DFT results

ordered WS1.5Se0.5 (Imm2), on the lattice of Sn2S3Se; GGA-PBEsol; calculated band gap Eg: 0.0 eV
Sc2As (P4/nmm); HSE06; c33: 223.3 GPa; c44: 60.85 GPa; Hill-averaged Poisson ratio: 0.216; longitudinal sound speed in the polycrystalline material: 6.174 km/s; shear sound speed (polycrystalline): 3.715 km/s; θD from the mean sound velocity: 452.3 K
Mo4Ir3Pt (Cmm2); optB86b-vdW; cell volume per atom: 15 Å3/atom
BeMn3S4 (Cm); GGA-PBEsol; mean distance d_avg of the 4 nearest atoms from the S site: 2.267 Å
Ba2Ca2IBr7 (Cm); r²SCAN+D3(BJ); lowest zone-center optical phonon frequency (negative if imaginary): 16.42 cm-1
Au4Se4IBr3 (P1); HSE06 (remark: doubtful); hole effective mass mh* harmonically averaged over directions: 1.346 mₑ
K2HfH6 (P-62m), +0.5% biaxial strain in the (0001) plane; HSE06+BSE; exciton binding energy (lowest direct state): 1.072 eV; E_opt (first bright exciton): 4.179 eV; refractive index at λ = 589 nm from the Bethe–Salpeter equation: 2.161
HfSeTe (P63mc); optB88-vdW; cell volume per atom: 29 Å3/atom
PNO2F6 (C2/m); optB88-vdW; formation energy per atom: -2.0 eV per atom
LaAg3Si (I4mm); BEEF-vdW; cell volume per atom: 22 Å3/atom
Ba2BiI (R-3m); vdW-DF-cx; hole effective mass mh* harmonically averaged over directions: 0.482 mₑ
RuSi4P4 (P1); SOGGA11; calculated Eg^dir: 1.562 eV